{"compound": "H2SZr", "space_group": "R3m", "method": "DFT-r2SCAN", "enthalpy of formation [eV atom⁻¹]": -1.04}
{"compound": "Li2RbSb", "space_group": "R-3m", "method": "DFT-PBEsol", "electron band mass [mₑ]": 0.18}
{"compound": "La2RhPd", "space_group": "P4/mmm", "method": "PET-OMat-S (machine-learned potential)", "lowest optical phonon frequency at Γ (imaginary shown as negative) [1/cm]": 38.88}
{"compound": "Ag2AuIn", "space_group": "I-4m2", "method": "BEEF-vdW", "volume per atom [Å3/atom]": 19.7}